compound; system; theory; remark; result
β-Si3N4(0001) surface with 6.0 F atoms and 6.0 NH groups per nm²; "etch step (*N)2SiF2 + CH3F(g) → (*N)SiF3 + *N(CH3) (CH3F breaking the Si-N back bond; once the site has reacted with 1 HF; the site also has a dative bond to *NH2), simulation box with 1.50 nm² in-plane area"; r2SCAN+rVV10; this method missed its lab check on barriers; "intrinsic activation barrier (referenced to the adsorbed reactants) 2.34 eV; ΔE_TS vs. isolated reactants 2.04 eV; E_a,rev 1.89 eV; overall forward barrier (maximum energy rise between any two states in reaction order) 2.34 eV"
amorphous SiO2 with a surface F coverage of 4.1 nm⁻²; etch step (*O)3SiF + H2O(g) → (*O)2SiF(OH) + *OH (H2O breaking the Si-O back bond), fourfold-coordinated Si, initially 1.56 Å from F and 1.61/1.62/1.64 Å from its O neighbors, 1.62 Å bond dissociates, 1.45 nm² simulation cell; r2SCAN+rVV10; "this method missed its lab check on barriers; one patch of a glass that a learned potential made; one site of one small amorphous model; the surface is metastable, as it has a lower form"; "intrinsic activation barrier (referenced to the adsorbed reactants) 1.23 eV; ΔE_TS vs. isolated reactants 0.89 eV; E_a,rev 1.91 eV; overall forward barrier (maximum energy rise between any two states in reaction order) 1.23 eV"
Cl-terminated Si(100)-(2×1) (one Cl per dimer atom); etch step (*Si)2(*SiCl)SiCl + CF3(g) → (*Si)2SiCl(CF3) + *SiCl• (CF3• breaking the Si-Si dimer bond), simulation box with 1.18 nm² in-plane area; HSE06-D3(BJ)//r2SCAN+rVV10 with a ωB97M-V cluster correction; "r2SCAN+rVV10 missed its lab check on barriers; a lower path may exist; semilocal DFT tends to lower or remove radicals' barriers"; "intrinsic activation barrier (referenced to the adsorbed reactants) 0.93 eV; ΔE_TS vs. isolated reactants 0.78 eV; E_a,rev 1.14 eV; overall forward barrier (maximum energy rise between any two states in reaction order) 0.93 eV"
Ge(111) with a single bromine atom chemisorbed on each first-layer germanium atom; etch step Br2(g) → Br (on a further Br) + Br (on the site's neighbour Br and a further Br), with none of the surface's bonds parted (the first reaction of Br2 near the Ge-Ge back bond of (*Ge)3GeBr), simulation box with 1.25 nm² in-plane area; RPBE//r2SCAN+rVV10; "r2SCAN+rVV10 missed its lab check on barriers; a lower path may exist; another bond may react more easily"; "intrinsic activation barrier (referenced to the adsorbed reactants) 2.35 eV; ΔE_TS vs. isolated reactants 2.40 eV; E_a,rev 0.34 eV; overall forward barrier (maximum energy rise between any two states in reaction order) 2.40 eV"
H-covered GaN(0001)-(2×2) surface with N adatoms; "reaction Ga(CH3)3(g) + H* → Ga(CH3)2* + CH4(g) (exchange with a surface group; the molecule's C atom bonds to the surface group's H atom, and the rest of the molecule stays on the surface) at a surface N adatom, slab model with a 1.05 nm² lateral cell"; ωB97M-V//r2SCAN+rVV10; "not checked against measurements; a lower path may exist"; "transition-state energy relative to the adsorbed state 1.36 eV; E_a,overall incl. desorption (largest energy increase from any state to a later one) 1.36 eV"
(2×1)-reconstructed Si0.5Ge0.5(100) surface with each dimer atom terminated by one hydrogen atom; etch step (*Ge)2(*SiH)Ge• + CH3Cl(g) → (*Ge)2(*SiH)GeCl + CH3(g) (the dangling bond taking Cl from CH3Cl), simulation box with 1.22 nm² in-plane area; RPBE//r2SCAN+rVV10; "r2SCAN+rVV10 missed its lab check on barriers; one random arrangement of the alloy; semilocal DFT tends to lower or remove radicals' barriers"; "intrinsic activation barrier (referenced to the adsorbed reactants) 0.32 eV; ΔE_TS vs. isolated reactants 0.51 eV; reverse barrier from the adsorbed products 0.29 eV; effective activation energy E_a,eff (largest rise from any state to any subsequent state, desorption included) 0.51 eV"
La2Si2O7 in non-crystalline form; reaction La-O + H2 → La-H + H-O of one molecule with one La-O bond, one typical site with d(La–O) = 2.43 Å, CN(attacked La) = 8 O, CN(leaving O) = 1 Si + 2 La, angles at O = 108° and 157° to this bond; r2SCAN on r2SCAN+rVV10 geometries; "barely checked against measurements; a learned potential made the glass; other bonds change too; probably about 0.2 eV too low, to judge by coupled cluster on molecules; the search is unsure in glasses with a metal; includes the molecule's move from another atom, where it may react more easily; the attacked bond doesn't fully break"; barrier height from the molecule's lowest-energy configuration adjacent to the bond 1.50 eV